We ran RPBE//rev-vdW-DF2 on the surface reaction CH3C(CH2)(CH3)N_ads → CH3C(CH2)CH3_ads + N_ads on single-crystal W(110) (remark: not checked against measurements) and found that its ΔE of reaction with adsorbates at infinite separation is -0.45 eV.

We ran r2SCAN+rVV10 on the reaction Si-H* + SiCl4 → Si-Cl* + SiHCl3 on 2×1-reconstructed Si(100) with both atoms of each dimer terminated by one H apiece (1.18 nm² cell) (remark: not checked against measurements) and found that its reaction energy from the separated reactants to the adsorbed products is -0.35 eV, its reaction energy between isolated reactants and isolated products is -0.06 eV and its E_des of the gaseous product is 0.29 eV.

We ran optB88-vdW//rev-vdW-DF2 on the surface reaction CFO_ads → CO_ads + F_ads on single-crystal Rh(211) (remark: not checked against measurements) and found that its ΔE of reaction with adsorbates at infinite separation is -1.19 eV.

When the reaction [C2H3O2]* + AlMe2(OiPr) → Me* + [C2H3O2]AlMe(OiPr)* (AlMe2(OiPr) = isopropoxodimethylaluminium) at a full inhibitor layer of acetic acid (bound by AcOH + OH* → C2H3O2* + H2O; 5.4 per nm²), less one molecule per cell, on OH-terminated amorphous Al2O3 (7.2 OH nm⁻²) (1.11 nm² cell) is calculated with rev-vdW-DF2//r2SCAN+rVV10 (remark: not checked against measurements; one patch of a glass that a learned potential made; the reference layer relaxed to a lower form; the slab has a lower form), the reaction energy from the separated reactants to the adsorbed products is -0.19 eV.

When the fragmentation of surface-bound CCN into surface-bound CN and a carbon adatom on the nickel-terminated (100) face of delta-Ni2Si (axes chosen so that b < a < c) is calculated with r2SCAN+rVV10//rev-vdW-DF2 (remark: not checked against measurements), the ΔE of reaction with adsorbates at infinite separation is -0.39 eV.

When the reaction SiCl2(g) → SiCl2* (addition to dangling bonds; one Si atom bonds to the bare site) at a bare Si atom on 4H-SiC (0001) surface with the remaining sites H-covered (a neighbouring Si bears H, 0.98 nm² cell) is calculated with RPBE//r2SCAN+rVV10 (remark: not checked against measurements), the reaction energy relative to the separated reactants is -0.71 eV.

When the surface reaction CH2CHCCH2O_ads → CHCHCCH2O_ads + H_ads on single-crystal Ru(10-15) is calculated with rev-vdW-DF2 (remark: not checked against measurements), the ΔE of reaction with adsorbates at infinite separation is -0.39 eV.

When CH3CH2CH2* dissociation to CH3CH2CH* + H* over Si-terminated HfSi(210) (lattice constants b < c < a) is calculated with optB88-vdW//rev-vdW-DF2 (remark: not checked against measurements), the ΔE of reaction with adsorbates at infinite separation is -0.32 eV.

We ran optB88-vdW//rev-vdW-DF2 on the MoSi2(10-11) surface reaction SiBrN(CH3)2* → SiN(CH3)2* + Br* (hexagonal crystal structure, Si-terminated slab) (remark: not checked against measurements; the surface itself rearranges) and found that its ΔE of reaction with adsorbates at infinite separation is -0.33 eV.

When the conversion of surface-bound MoCl4 and AlH2 into surface-bound AlH2Cl and MoCl3 on Mo(110) is calculated with optB88-vdW//rev-vdW-DF2 (remark: this method puts whole depositions too far uphill), the ΔE of reaction with adsorbates at infinite separation is 0.43 eV.

We ran optB88-vdW//rev-vdW-DF2 on Si3H8* → SiH3SiH2SiH2* + H* on Ni/Si-terminated NiSi(111) (remark: not checked against measurements) and found that its ΔE of reaction with adsorbates at infinite separation is -1.14 eV.

When the reaction OH* + EtOH → OEt* + H2O (EtOH = ethanol) on OH-terminated amorphous SiO2 (4.1 OH nm⁻²) (1.45 nm² cell) is calculated with HSE06-D3(BJ)//r2SCAN+rVV10 (remark: not checked against measurements; one patch of a glass that a learned potential made; the gaseous product is hardly bound there; the slab has a lower form), the reaction energy from the separated reactants to the adsorbed products is -0.17 eV.

When the reaction Si-OH + HCl → Si-Cl + H2O of one molecule with one Si-OH bond in amorphous SiO2 containing one OH for every six silicon atoms (simulated as Si36O75H6) (at one 1.62 Å bond picked as typical, with the attacked Si bonded to 4 O, and the leaving O to 1 H and 1 Si at an angle of 115° to the bond) is calculated with PBE0-D3(BJ) on r2SCAN+rVV10 geometries (remark: the same calculation in r2SCAN+rVV10 missed its lab check on reaction energies; the glass is a bond-switching model), the reaction energy (relative to the gas-phase molecule and pristine glass, by-product in the gas phase, negative if exothermic) is 0.23 eV.

We ran rev-vdW-DF2//r2SCAN+rVV10 on the reaction [CHO2]* + Ru(tmm)(CO)3 → [CHO2]Ru(tmm)(CO)2* + CO (Ru(tmm)(CO)3 = tricarbonyl(trimethylenemethane)ruthenium) at a full inhibitor layer of HCOOH (bound by HCOOH → CHO2* + ½ H2; 5.6 per nm²) on bare (100) face of TiN (1.78 nm² cell) (remark: not checked against measurements) and found that its reaction energy from the separated reactants to the adsorbed products is 1.54 eV and its reaction energy between isolated reactants and isolated products is 1.55 eV.

When H atom transfer from adsorbed HN(CH3)2 to the Al-terminated RuAl(100) surface, leaving N(CH3)2* is calculated with RPBE//rev-vdW-DF2 (remark: not checked against measurements), the ΔE of reaction with adsorbates at infinite separation is -0.08 eV.

We ran optB88-vdW//rev-vdW-DF2 on the cleavage of adsorbed CH3CH2CH3 into adsorbed CH3CH2CH2 and one H adatom on the Si-terminated (021) face of TiSi2 in the C49 structure (lattice constants ordered a < c < b) (remark: not checked against measurements) and found that its ΔE of reaction with adsorbates at infinite separation is -0.44 eV.

When the reaction CH3N(CH2)CH2CHN(CH3)CH3* → CH3N(CH2)CH2CHN(CH2)CH3* + H* on Co/Si-terminated CoSi(100) is calculated with r2SCAN+rVV10//rev-vdW-DF2 (remark: not checked against measurements; the slab's lower magnetic state isn't used), the ΔE of reaction with adsorbates at infinite separation is 0.43 eV.

We ran r2SCAN+rVV10 on the etch step XeF2(g) → F (on 3 Cu) + XeF (on 2 Cu) (XeF2 breaking its Xe-F bond) on clean Cu(111) (0.88 nm² cell) (remark: not checked against measurements) and found that its reaction energy from the separated reactants to the product is -2.24 eV.

When the surface reaction CH3CH(CH)OH_ads → CH3CH(C)OH_ads + H_ads on single-crystal Co(0001) is calculated with r2SCAN+rVV10//rev-vdW-DF2 (remark: not checked against measurements), the ΔE of reaction with adsorbates at infinite separation is -0.12 eV.

When the reaction Al-O + H2O → Al-OH + H-O of one molecule with one Al-O bond in amorphous Al3O3N (at one 1.85 Å bond picked for a low transition state, with the attacked Al bonded to 4 O and 1 N, and the leaving O to 3 Al at angles of 132° and 139° to the bond) is calculated with PBE0-D3(BJ) on r2SCAN+rVV10 geometries (remark: the same calculation in r2SCAN+rVV10 missed its lab check on reaction energies; a learned potential made the glass; other bonds change too; the search is unsure in glasses with a metal), the overall reaction energy from the free gas molecule and guest-free glass to the product (negative if downhill) is -0.59 eV.

When the reaction Me-amd* → CH3CNCH3* + CH3N* on Al-terminated θ-CuAl2(001) (Me-amd: N,N'-dimethylacetamidinate) is calculated with optB88-vdW//rev-vdW-DF2 (remark: not checked against measurements), the ΔE of reaction with adsorbates at infinite separation is -0.68 eV.

When the reaction CCHCO* → CHC* + CO* on Ni(111) is calculated with RPBE//rev-vdW-DF2 (remark: not checked against measurements), the ΔE of reaction with adsorbates at infinite separation is -1.04 eV.

We ran optB88-vdW//rev-vdW-DF2 on the surface reaction cyclo[CCHCHCHCH]* → CHCHCHCCH* on a NiSi2(111) surface terminated by Si (remark: not checked against measurements) and found that its ΔE of reaction with adsorbates at infinite separation is 0.71 eV.

When the reaction Hf-O + HCl → Hf-Cl + H-O of one molecule with one Hf-O bond in a-HfO2 (at one 2.1 Å bond picked as typical, with the attacked Hf bonded to 7 O, and the leaving O to 3 Hf at angles of 110° and 118° to the bond) is calculated with PBE0-D3(BJ) on r2SCAN+rVV10 geometries (remark: the same calculation in r2SCAN+rVV10 missed its lab check on reaction energies; a learned potential made the glass; other bonds change too; the search is unsure in glasses with a metal; the molecule falls apart with no barrier; the attacked bond doesn't fully break), the overall reaction energy from the free gas molecule and guest-free glass to the product (negative if downhill) is 1.40 eV.